First-principles data

Within rev-vdW-DF2, *PH3 → *PH2 + *H on the Al/Rh-terminated RhAl(110) facet (remark: the saddle is mainly another motion than the bond's breaking) is found to have a P-H distance in the transition state (breaking bond) of 1.46 Å, a magnitude of the transition state's imaginary frequency (rigid slab) of 98 cm-1, a net Bader charge on the adsorbate in the transition state of 0.10 e and a zero-point correction to the forward barrier of -0.04 eV. the reaction PH* → H* + P* on Ni/Si-terminated NiSi(111) was studied in rev-vdW-DF2, where its P-H distance in the transition state (breaking bond) equals 2.04 Å, its magnitude of the transition state's imaginary frequency (rigid slab) equals 485 cm-1, its net Bader charge on the adsorbate in the transition state equals -0.83 e and its zero-point correction to the forward barrier equals -0.09 eV.